Computed values

Within HSE06, an oxygen–hafnium divacancy (V(O)–V(Hf)) in polar orthorhombic hafnium oxide (Pca21) (charge -1, spin 1/2, on the O site with 3 Hf at a mean 2.10 Å, about C1 symmetry, nucleus: Hf with 7 O at 2.08 to 2.23 Å, 2.08 Å from the atom with the most spin) (remark: this charge is never the stable one; the electron may be partly the host's own; the isotropic part lacks core polarization) is found to have a principal ¹⁷⁷Hf hyperfine value (smallest in size) of -15.7 MHz, a principal ¹⁷⁷Hf hyperfine value (middle in size) of -16.9 MHz and a principal ¹⁷⁷Hf hyperfine value (largest in size) of -19.0 MHz.